DFT results

Q: What does r2SCAN+U give for HP-divanadyl pyrophosphate?
A: The largest atomic moment is 0.73 μB, the magnetisation is 0.00 T and the lead of parallel spins over the best other order is -5 meV per magnetic atom.

Q: What does r2SCAN+U give for FeNdBaO4 (space group No. 62)?
A: The formation energy is -2.87 eV/atom.

Q: What does r2SCANh give for Zr3GeO7 (space group No. 15)?
A: The volume is 12.6 Å³/atom.

Q: What does r2SCAN meta-GGA give for the (1 1 1) Be4CuPt surface (space group No. 216)?
A: The surface energy is 2.17 J/m2.

Task: estimate the GGA-PBEsol result for In5Rh3SiTe (space group No. 42).
Answer: volume 19.5 Å³/atom

Q: What does r2SCAN meta-GGA give for VNb2Hf3Ge3 (space group No. 193) (spin-unpolarized)?
A: The formation energy is -0.42 eV/atom.

Q: What does a hydrogen-like model (on r2SCAN's band mass) give for an O monovacancy (VO) in mercury titanate (HgTiO3) (space group No. 12) (remark: a hydrogen-like estimate)?
A: The defect's donor level by HSE06, below the conduction-band bottom is 0.02 eV and the defect's deepest level by HSE06, from the nearer band edge is 0.10 eV.

Task: estimate the RPBE result for the (11-20) AlGaZnNi3 surface (space group No. 156) (remark: on (11−20), next to Ni).
Answer: barrier to splitting gaseous H2 in RPBE 0.31 eV and transition-state energy for splitting H2 in RPBE 0.31 eV

Q: What does HSEsol give for ordered Cs1.75Li0.25PtBr2Cl4 (space group No. 8)?
A: The volume is 30.7 Å³/atom.

Task: estimate the r2SCAN meta-GGA result for Ni2Pd4Pt3 (space group I4/mmm).
Answer: shear modulus 77 GPa and Young's modulus 205 GPa

Task: estimate the r2SCAN+rVV10 result for Ga3Au3Zr2Cs (space group No. 187).
Answer: formation energy -0.54 eV/atom

Q: What does r2SCAN+rVV10 give for V7Li2Si4S16 (space group No. 6)?
A: The formation energy is -1.12 eV/atom.

Task: estimate the r2SCAN meta-GGA result for CdHg5Li12Si6O24 (space group No. 6).
Answer: calculated band gap 2.04 eV

Task: estimate the HSE06 with spin-orbit coupling where it matters, over all directions result for CaAl4O7 (space group C2/c).
Answer: mean electron effective mass 0.44 m_e

Q: What does r2SCAN+rVV10 give for CdIn4As4Te (space group I-4)?
A: The volume is 29.4 Å³/atom.

Task: estimate the r2SCAN meta-GGA result for WMnAcKO6 (space group No. 146).
Answer: density 7.57 g/cm³, energy above competing phases 9 meV/atom and cohesive energy 5.94 eV/atom